Simulation summary

Calculations on La2S2HF (space group P-6m2) with DD-RSH-CAM yield a calculated energy gap of 3.3 eV.